Calculated properties

crystal & symmetry & system & method & remark & surface energy [J/m²] \\
\hline
BaSrF2 & R-3m & (11-20) surface, 6.6 Å film & HISS+SOC & doubtful: it includes the strain energy of another functional's geometry & 0.37 \\
LaRhP & I41md & (110) surface, 4.3 Å film & optB88-vdW & doubtful: it includes the strain energy of another functional's geometry & 1.29 \\
NbNi$_{3}$(0001) & R$\bar{3}$m, no. 166 & 19.2-Å-thick slab & DFT-PBEsol & - & 2.36 \\
Au$_{6}$CuAl$_{2}$(001) & Fmmm, no. 69 & 12.4-Å-thick slab & DFT (r2SCAN) & - & 1.07 \\
Hf$_{6}$N$_{5}$(110) & C2/m, no. 12 & 9.1-Å-thick slab & hybrid DFT (HSE06) & doubtful: it includes the strain energy of another functional's geometry & 2.37 \\
FeTa$_{2}$O$_{6}$(010) & C2/m, no. 12 & 3.8-Å-thick slab & DFT-PBEsol & - & 0.74 \\
Pb4CdS5 & I4/m & (001) surface, 11.7 Å film & r2SCAN+rVV10 & - & 0.33 \\
Cs$_{2}$PdS$_{2}$(010) & Immm, no. 71 & 18.4-Å-thick slab & hybrid DFT (HSE06) & - & 0.45 \\